A surface Ta atom (bonded to 2 H and 10 Ta; level with the adsorbate-free surface's top heavy atom; one of 2 alike) beside reacted GeH4 (split into GeH (on Ta) and 3 × H (on Ta)) on bare (110)-oriented tantalum surface (areal coverage of 0.81 per square nanometer) was studied in r²SCAN ΔSCF on r²SCAN+rVV10 geometries (remark: its lab check passed, but had no case like this; other products may be lower), where its Ta 4f7/2 core-level binding energy relative to EF (calibrated against one experimental peak) equals 22.06 eV, its tantalum 4f7/2 core-electron binding energy shift (ΔCEBE) from the same level in the substrate equals 0.49 eV, its initial-state part of BE(Ta 4f7/2) − BE(substrate Ta 4f7/2) equals 0.56 eV and its final-state contribution to the Ta 4f7/2 core-level shift relative to the substrate peak equals -0.07 eV. Within RPBE ΔSCF on r²SCAN+rVV10 geometries, a surface Ta atom (bonded to H and 4 N, and to Si of the adsorbate; 0.5 Å below the adsorbate-free surface's top heavy atom; one of 2 alike) beside reacted SiH3 (split into SiH (on N and Ta) and 2 × H (on Ta)) on bare cubic TaN(100), distorted (coverage 0.65 per nm²) (remark: its lab check passed, but had no case like this; the thin slab distorts; the surface is metastable, as it has a lower form; the slab is probably too thin, so it may be 0.4 eV off; its calibration, in a metal, may not carry over; other products may be lower) is found to have a Ta 4f7/2 core-level binding energy relative to EF (calibrated against one experimental peak) of 22.97 eV. A Ta atom (bonded to 5 N, and to O of the surface) of intact adsorbed Ta(NMe2)5 on hydroxylated m-ZrO2(-111) slab with 4.5 bridge-bonded OH per nm² of surface (areal coverage of 0.75 per square nanometer) was studied in HSE06 ΔSCF on r²SCAN+rVV10 geometries (remark: its lab check passed, but had no case like this; its calibration, in a metal, may not carry over; at best metastable, as a reacted form is lower; a bond of the surface opens; less sure for a transition metal in a compound), where its binding energy Eb of the tantalum 4f7/2 level with respect to the vacuum level of the surface without adsorbates (calibrated to one measured line) equals 28.53 eV. A Ta atom (bonded to 5 Cl, and to 2 N of the surface) of intact adsorbed TaCl5 on bare (10-10) face of GaN (areal coverage of 1.01 per square nanometer) was studied in r²SCAN ΔSCF on r²SCAN+rVV10 geometries (remark: its lab check passed, but had no case like this; partly dissociated, with a bond stretched by over 18%; its calibration, in a metal, may not carry over; less sure, as electrons probably drifted into a level that the hole pulls down; less sure for a transition metal in a compound), where its binding energy Eb of the tantalum 4f7/2 level with respect to the vacuum level of the surface without adsorbates (calibrated to one measured line) equals 31.37 eV. A Ta atom (in C8H24N4Ta; bonded to 4 N, and to 2 O of the surface) of the adsorbed product of the step O-H* + Ta(NMe2)5 → O-Ta(NMe2)4* + HNMe2 on amorphous Ta2O5 with 4.7 OH per nm² (coverage 0.79 per nm²) was studied in r²SCAN ΔSCF on r²SCAN+rVV10 geometries (remark: its lab check passed, but had no case like this; one small patch, and a learned potential made the glass; the surface is metastable, as it has a lower form; its calibration, in a metal, may not carry over; the product may have lower forms; less sure for a transition metal in a compound), where its binding energy Eb of the tantalum 4f7/2 level with respect to the vacuum level of the surface without adsorbates (calibrated to one measured line) equals 29.37 eV. A Ta atom (in C6H19N3OTa; bonded to O and 3 N, and to 2 O of the surface) of the adsorbed product of the step O-Ta(NMe2)4* + H2O → O-Ta(NMe2)3(OH)* + HNMe2 (earlier: Ta(NMe2)5 binds at O-H and loses NMe2 as HNMe2) on hydroxylated (-111) surface of monoclinic HfO2 with 2.3 terminal and 2.3 bridging OH groups per nm² (areal coverage of 0.76 per square nanometer) was studied in HSE06 ΔSCF on r²SCAN+rVV10 geometries (remark: its lab check passed, but had no case like this; its calibration, in a metal, may not carry over; the product may have lower forms; less sure for a transition metal in a compound), where its binding energy Eb of the tantalum 4f7/2 level with respect to the vacuum level of the surface without adsorbates (calibrated to one measured line) equals 30.64 eV. Within PBEsol ΔSCF on r²SCAN+rVV10 geometries, a Ta atom (in Cl4Ta; bonded to 4 Cl, and to 4 Al of the surface) of the adsorbed product of the step TaCl5 → TaCl4* + Cl* on bare (111)-oriented aluminum surface (areal coverage of 0.91 per square nanometer) (remark: its lab check passed, but had no case like this; its calibration, in a metal, may not carry over; the product may have lower forms; less sure for a transition metal in a compound) is found to have a Ta 4f7/2 core-level binding energy relative to EF (calibrated against one experimental peak) of 23.61 eV. Within PBEsol ΔSCF on r²SCAN+rVV10 geometries, a Ta atom (in Cl4Ta; bonded to 4 Cl, and to 3 Pt of the surface) of the adsorbed product of the step TaCl5 → TaCl4* + Cl* on bare (111)-oriented platinum surface (areal coverage of 0.94 per square nanometer) (remark: its lab check passed, but had no case like this; the program warned about the relaxation's electronic state; its calibration, in a metal, may not carry over; the product may have lower forms; less sure for a transition metal in a compound) is found to have a Ta 4f7/2 core-level binding energy relative to EF (calibrated against one experimental peak) of 24.40 eV.